1. θ-MnN (space group I4/mmm), +1.6% biaxial strain in the (001) plane: DFT-r2SCAN volume 9.4 Å³ per atom
2. monoclinic Mg₂ZnCdSe₄ (space group Cm): DFT-r2SCAN volume 26.0 Å³ per atom